- RbK2Cu3P2 [R-3m]: DFT (r2SCAN) effective mass of electrons in the (001) plane 0.38 m_0, c-axis electron effective mass 0.62 m_0